First-principles data

Ti$_2$Ag (I4/mmm, tetragonal), Li$_{\mathrm{Ag}}$, substitution level 1/9 by DFT (r2SCAN) → density of states within about 0.4 eV of the Fermi energy 0.766 states/eV per atom